Simulation summary

orthorhombic Sb2Se3 (Pnma), Zn substituting for Sb (Zn_Sb), Wyckoff position 4c, coordinated by 6 Se at an average distance of 2.95 Å
functional: r2SCAN+rVV10 with HSE06 band edges
remark: this method missed its lab check
highest stable charge: 1 e
lowest stable charge: -1 e

zinc-blende GaAs, Co substituting for Ga (Co_Ga)
functional: DD-RSH-CAM
remark: this method missed its lab check
highest stable charge: 0.00 e
lowest stable charge: -1 e